formula, symmetry, system, theory, remark, result
Na3As-type Na3P(0001) surface, -, "Na termination above NaP, from the bulk band edges", DFT-r2SCAN, -, IP 2.7 eV
monoclinic VTe2, #12, -, r²SCAN+rVV10, -, exfoliation energy 24.1 meV/Å²; energy cost per atom of exfoliating a layer 97 meV atom⁻¹; monolayer density of states at the Fermi level 0.31 per eV per atom; single-layer work function Φ 5.15 eV; net magnetisation M of the isolated layer 1.41 μB per formula unit
zircon-type HfSiO4, -, substitutional P on the Si site, DFT-HSE06, some electrons of P_Si(-3) may be the host's own; some electrons of P_Si(-5) may be the host's own; P_Si(-5) may not be converged, (5-/3-) charge transition level above the VBM 6.88 eV; (5-/3-) charge transition level below the CBM 0.36 eV
orthorhombic ordered Mg0.5Cd0.5Te, #31, substitutional Ni on the Mg site, r²SCAN+rVV10 with HSE06 band edges, -, no. of unpaired e⁻ (charge +1) 3; no. of unpaired e⁻ (charge 0) 2; no. of unpaired e⁻ (charge -1) 1
tetragonal ThIr2Si2(001) surface, #129, Si termination above 2 Ir, DFT-r2SCAN, -, E_vac − EF 4.8 eV
monoclinic AgZnInSe3(010) surface, #8, AgZnInSe3 termination above AgZnInSe3, r²SCAN+rVV10, -, surface formation energy 0.5 J/m2
Al2TiO5, Cmc21, "(010) surface, ending in O (out of AlO2) over Ti, O, O, Al, AlO (out of AlO2) and 2 O", DFT-r2SCAN, -, filled surface-state level above Ev 2.43 eV; energy of the lowest unoccupied surface state below the CBM 0.11 eV; scalar surface stress ½ Tr f (positive if tensile) 1.7 N/m
tetragonal Al8Ge(100) surface, #139, "Al2Ge termination above 3 Al and, on the other side, 3 Al termination above 3 Al", DFT-r2SCAN, -, mean surface energy γ 0.91 J/m2; mean direction-averaged surface stress (tensile positive) 0.9 N/m